{"compound": "Li4NpO5", "space_group": "I4/m", "method": "PBEsol+U", "net magnetic moment [μB per atom]": 0.10}
{"compound": "Ca3FeN3", "space_group": "Cmcm", "method": "vdW-DF-cx", "net magnetic moment [μB per atom]": 0.39}
{"compound": "monoclinic Cr₂Mg₂O₇", "space_group": "C2/m", "system": "(110)-oriented surface, 9.9 Å thick film", "method": "HSEsol", "net magnetic moment [μB per atom]": 0.18}
{"compound": "tetragonal Ga₅Mn₂Ti", "space_group": "I4/mmm", "system": "(100)-oriented surface, 3.8 Å thick film", "method": "DFT-r2SCAN", "net magnetic moment [μB per atom]": 1.08}
{"compound": "tetragonal AuBaCoP", "space_group": "P4/nmm", "method": "BEEF-vdW", "net magnetic moment [μB per atom]": 0.11}
{"compound": "trigonal Cu₅Ni", "space_group": "P3̄m1", "system": "(112̄0)-oriented surface, 7.5 Å thick film", "method": "DFT-HSE06", "net magnetic moment [μB per atom]": 0.15}
{"compound": "rhombohedral CoFe₆", "space_group": "R3̄m", "system": "(0001)-oriented surface, 11.3 Å thick film", "method": "DFT-PBEsol", "net magnetic moment [μB per atom]": 2.31}
{"compound": "monoclinic MnN₃SrZr", "space_group": "P2₁/m", "system": "(110)-oriented surface, 9.0 Å thick film", "method": "vdW-DF2", "net magnetic moment [μB per atom]": 0.17}
{"compound": "K2PuCl6", "space_group": "C2/m", "system": "(001) surface, 12.0 Å film", "method": "DFT-r2SCAN", "net magnetic moment [μB per atom]": 0.44}
{"compound": "tetragonal CoCu₂O₂Se₂Sr₂", "space_group": "I4/mmm", "system": "(100)-oriented surface, 5.8 Å thick film", "method": "DFT-PBEsol", "net magnetic moment [μB per atom]": 0.26}
{"compound": "Cr4Ru", "system": "(100) film, about 10 Å thick ({210} on the underlying cubic axes), with Ta for the outermost Cr", "method": "DFT-PBEsol", "net magnetic moment [μB per atom]": 0.04}
{"compound": "V4SbSe8", "space_group": "F-43m", "method": "DFT-HSE06", "net magnetic moment [μB per atom]": 0.62}
{"compound": "trigonal CdCl₆CrTl", "space_group": "P312", "system": "(112̄0)-oriented surface, 13.0 Å thick film", "method": "HSE12", "net magnetic moment [μB per atom]": 0.33}
{"compound": "monoclinic Co₅Pd₂", "space_group": "C2/m", "system": "(100)-oriented surface, 8.4 Å thick film", "method": "MGGAC", "net magnetic moment [μB per atom]": 1.48}
{"compound": "MnRh6CdIn4", "space_group": "Cmmm", "method": "DFT-PBEsol", "net magnetic moment [μB per atom]": 0.38}
{"compound": "Co2PtNi6", "space_group": "C2/m", "method": "BEEF-vdW", "net magnetic moment [μB per atom]": 0.85}
{"compound": "tetragonal Co₃Mn₄Ni", "space_group": "I4/mmm", "system": "(100)-oriented surface, 10.0 Å thick film", "method": "HSE12", "remark": "doubtful: the cells may be in different spin or electronic states, so their differences needn't come from the stated change", "net magnetic moment [μB per atom]": 2.68}
{"compound": "hexagonal Li₂NbSe₄V", "space_group": "P6̄m2", "system": "(112̄0)-oriented surface, 3.4 Å thick film", "method": "PBEsol+SOC", "remark": "doubtful", "net magnetic moment [μB per atom]": 0.23}
{"compound": "CrI₆LiRb₂", "system": "(101̄0)-oriented film, thickness: approx. 14 Å, indexing: ordered cell, substitution: Br for outermost I", "method": "DFT-PBEsol", "net magnetic moment [μB per atom]": 0.30}
{"compound": "tetragonal Ga₄Mn₅V", "space_group": "P4/mmm", "system": "(110)-oriented surface, 8.0 Å thick film", "method": "DFT-r2SCAN", "remark": "doubtful", "net magnetic moment [μB per atom]": 1.32}
{"compound": "rhombohedral CuNi₂Ru", "space_group": "R3m", "system": "(112̄0)-oriented surface, 5.1 Å thick film", "method": "DFT-PBEsol", "remark": "doubtful", "net magnetic moment [μB per atom]": 0.32}
{"compound": "NbNi8", "system": "(100) film, about 11 Å thick ({110} on the underlying cubic axes), with Co for the outermost Ni", "method": "DFT-r2SCAN", "net magnetic moment [μB per atom]": 0.62}
{"compound": "Co2NiCu2", "space_group": "I4mm", "system": "(110) surface, 6.9 Å film", "method": "DFT-PBEsol", "net magnetic moment [μB per atom]": 0.81}
{"compound": "tetragonal Br₄Cl₂MnTl₂", "space_group": "I4/mmm", "method": "r2SCAN+rVV10", "net magnetic moment [μB per atom]": 0.33}
{"compound": "trigonal Br₆CdMn₂", "space_group": "P3̄1m", "method": "r2SCAN+rVV10", "net magnetic moment [μB per atom]": 1.11}
{"compound": "Zr2TiAl", "space_group": "Fm-3m", "method": "HSEsol", "net magnetic moment [μB per atom]": 0.67}
{"compound": "BaCaZn", "system": "(110)-oriented film, ~11 Å thick, outermost Ba replaced by Eu", "method": "DFT-HSE06", "net magnetic moment [μB per atom]": 1.22}
{"compound": "CaVAs2O8", "space_group": "C2/m", "system": "(100) surface, 4.0 Å film", "method": "EV93", "net magnetic moment [μB per atom]": 0.08}
{"compound": "Cr2AgS4", "space_group": "C2/m", "system": "(001) surface, 15.8 Å film", "method": "DFT (LDA)", "net magnetic moment [μB per atom]": 0.70}
{"compound": "Co4MnAlGa2", "space_group": "P4/mmm", "method": "DFT-r2SCAN", "net magnetic moment [μB per atom]": 0.66}
{"compound": "cubic FeMnPtTi", "space_group": "F4̄3m", "system": "(110)-oriented surface, 4.2 Å thick film", "method": "optPBE-vdW", "remark": "doubtful", "net magnetic moment [μB per atom]": 0.71}
{"compound": "RbIrPoO6", "space_group": "P312", "method": "mBEEF", "net magnetic moment [μB per atom]": 0.22}